{"formula": "hydroxylated (-111) face of monoclinic-phase ZrO2 bearing 4.5 bridging OH groups per square nanometer", "case": "surface Zr atom (bonded to 7 O, and to Cl of the adsorbate; 1.1 Å below the adsorbate-free surface's top heavy atom) beside reacted Si(nPr)Cl3 (split into C3H7Cl2Si (on O and Zr) and Cl (on Zr)), adsorption density 0.75 nm⁻²", "xc": "r2SCAN ΔSCF on r2SCAN+rVV10 geometries", "remark": "its lab check passed, but had no case like this; other products may be lower; less sure for a transition metal in a compound", "EB(Zr 3d5/2) − EB(substrate Zr 3d5/2) [eV]": 0.32, "initial-state component of the Zr 3d5/2 binding energy shift with respect to the substrate line [eV]": 0.33, "screening component of the substrate-referenced zirconium 3d5/2 binding-energy shift [eV]": -0.01}